Simulation summary

When dissociation of adsorbed SiH<sub>3</sub>OC(CH<sub>3</sub>)(CHC(CH<sub>3</sub>)(O)) into adsorbed SiH<sub>2</sub>OC(CH<sub>3</sub>)(CHC(CH<sub>3</sub>)(O)) and an adsorbed H atom on the (0001) surface of Ru is calculated with harmonic transition-state theory on r2SCAN+rVV10//rev-vdW-DF2 (remark: the same calculation in rev-vdW-DF2 missed its lab check on barriers; it probably has a faster way to split; no saddle, as the path falls straight to the products; a reactant or product has no intact minimum), the log10 of the reverse rate coefficient in s⁻¹ per surface site at 300 °C, for unit coverages of the reacting species is 12.2. When tetragonal (P4mm) PbTiO<sub>3</sub>(001) sandwiched between short-circuited Pt(001) electrodes (13 cation planes thick, ending in PbO, fcc Pt strained to fit the film, abrupt single-domain model) is calculated with RPBE on r2SCAN+rVV10 geometries (remark: the same calculation in HSE06 missed its lab check), the n-type SBH (polarization away from the interface) is 1.10 eV, the E<sub>C</sub> − E<sub>F</sub> at the interface that the polarisation points towards is 0.75 eV, the hole barrier height for polarization directed away from the interface is 0.68 eV and the hole Schottky barrier height with polarization pointing toward the interface is 1.02 eV. We ran LAK on r2SCAN geometries on an O atom (bonded to 2 In and 1 Ga; 3.31 Å from the defect) at interstitial H (charge -1; as a hydroxyl; nearest metals Zn at 2.4 Å, Zn at 2.5 Å, In at 2.6 Å, In at 2.6 Å and In at 2.7 Å) in amorphous In-Ga-Zn oxide (In:Ga:Zn = 2:1:3) (remark: such values missed their lab check; a learned potential made the glass; metals trap two of the electrons, and in HSE06 such forms are almost never as stable as charge +1; includes a lasting rearrangement of the glass) and found that its electric quadrupole coupling constant C_Q of the O-17 nucleus is 4.33 MHz. We ran PBE0-D3(BJ)//ωB97X-D3(BJ) on the gas-phase dissociative ionization e⁻ + imidazole → C3H3N2 (SMILES C1=CN=C[N]1) + H⁺ + 2 e⁻ and found that its E<sub>th</sub> (thermochemical, 0 K) is 17.67 eV.